r²SCAN+rVV10 predicts that an inhibitor layer of octylphosphonic acid (bound by OctPO3H2 + OH* → PC8H18O3* + H2O) on methylated amorphous SiO2 (a model of SiOCH), with 2.8 Si-CH3 and 1.4 OH per nm² (1.45 nm² cell) (remark: this method missed its lab check on layers' densities and losses; another form might fill its gaps; one patch of a glass that a learned potential made; the slab may have a lower form) has an areal density at saturation (limit: no sites left, or further molecules bound more than 0.7 eV less strongly than the first) of 0.7 molecules per nm².

ωB97M-V//r²SCAN+rVV10 predicts that an inhibitor layer of aniline (bound by aniline + NH2* → C6H6N* + NH3) on aminated m-HfO2(001) with 3.8 bridging NH2/nm² and 3.8 bridging OH/nm² (1.06 nm² cell) (remark: r2SCAN+rVV10 missed its lab check on layers' densities and losses; the slab has a lower form) has an areal density at saturation (limit: no sites left, or further molecules bound more than 0.5 eV less strongly than the first) of 3.8 molecules per nm².

RPBE//r²SCAN+rVV10 gives an inhibitor layer of CF3C2H4SH (bound by CF3C2H4SH → C3H4SF3* + ½ H2) on bare tungsten(110) (1.48 nm² cell) (remark: r2SCAN+rVV10 missed its lab check on layers' densities and losses; its electronic state is in doubt) an areal density at saturation (limit: no sites left, or further molecules bound more than 2.0 eV less strongly than the first) of 4.7 molecules per nm².

optB88-vdW//r²SCAN+rVV10 gives an inhibitor layer of acetone (bound by acetone → C3H5O* + ½ H2) on bare Mo(110) (1.54 nm² cell) (remark: r2SCAN+rVV10 missed its lab check on layers' densities and losses) an areal density at saturation (limit: no sites left, or further molecules bound more than 1.8 eV less strongly than the first) of 5.2 molecules per nm².

rev-vdW-DF2//r²SCAN+rVV10 predicts that an inhibitor layer of 1,3-dimethylimidazol-2-ylidene (bound by IMe → IMe*) on amorphous Al2O3 surface bearing 7.2 OH groups per nm² (1.11 nm² cell) (remark: r2SCAN+rVV10 missed its lab check on layers' densities and losses; one more molecule would fit; one patch of a glass that a learned potential made; the slab has a lower form) has an areal density at saturation (limit: no sites left, or further molecules bound more than 0.5 eV less strongly than the first) of 0.9 molecules per nm².

rev-vdW-DF2//r²SCAN+rVV10 gives an inhibitor layer of hexanethiol (bound by HexSH → C6H13S* + H*, opening a bond of the surface) on amorphous Si3N4 with 4.3×10¹⁴ cm⁻² NH2 and 4.3×10¹⁴ cm⁻² NH (1.16 nm² cell) (remark: r2SCAN+rVV10 missed its lab check on layers' densities and losses; one patch of a glass that a learned potential made; sensitive to the site; the slab has a lower form; this layer may not form) an areal density at saturation (limit: no sites left, or further molecules bound more than 1.0 eV less strongly than the first) of 2.6 molecules per nm².